At the HSE06 level, W substituting for Nb (7-fold site) in Nb5Te4 (I4/m) (1 in 15) shows a density of states within about 0.4 eV of the Fermi level of 0.470 states/eV per atom. At the r2SCAN level, Al substituting for Ga (next to 4 Cu, 9 Ga and 1 Sc) in ScCu5Ga7 (Cm) (1 in 14) shows a density of states within about 0.4 eV of the Fermi level of 0.248 states/eV per atom. According to PBEsol, a neutral Pd-on-Ag antisite in SrPdAg4 (F-43m) (24-atom cell) has a density of states within about 0.4 eV of the Fermi level of 0.291 states/eV per atom. According to r2SCAN+D3(BJ)-ATM, a Cd-for-Au substitution in Nb2AuC (R-3m) (1 in 7) has a density of states within about 0.4 eV of the Fermi level of 0.510 states/eV per atom. According to rVV10, Br substituting for S (site 2 of 5) in Hf4S5Se2Te (Cm) (1 in 20) has a density of states within about 0.4 eV of the Fermi level of 0.252 states/eV per atom. According to vdW-DF2, P substituting for N (4-fold site) in Ba5TaN4F2 (Cm) (1 in 12) has a density of states within about 0.4 eV of the Fermi level of 0.277 states/eV per atom. According to PBEsol, Pd substituting for Rh in Fe5RhPt2 (I4/mmm) (1 in 4) has a density of states within about 0.4 eV of the Fermi level of 1.145 states/eV per atom, a spin polarisation near the Fermi level of -20.09 %, a net spin moment of the cell of 57.36 μB and a largest spin moment on one atom of 2.758 μB. According to r2SCAN, the neutral Pd vacancy (site 1 of 3) in Ca2Pd4ZnSb3 (P-4m2) (30-atom cell) has a density of states within about 0.4 eV of the Fermi level of 0.425 states/eV per atom. According to PBEsol, hP12-WB2 (P6_3/mmc) has a density of states within about 0.4 eV of the Fermi level of 0.264 states/eV per atom. According to MS1, Ti substituting for Nb in β-Nb2C (P-31m) (1 in 18) has a density of states within about 0.4 eV of the Fermi level of 0.499 states/eV per atom. According to MVS, the neutral C interstitial in SrW4O12 (Im-3m) (34-atom cell) (remark: doubtful: the cell's symmetry or starting geometry may have kept it from a lower structure) has a density of states within about 0.4 eV of the Fermi level of 0.355 states/eV per atom. According to HISS, the neutral Rh vacancy in Ru3RhAl4 (I4/mmm) (40-atom cell) has a density of states within about 0.4 eV of the Fermi level of 0.329 states/eV per atom.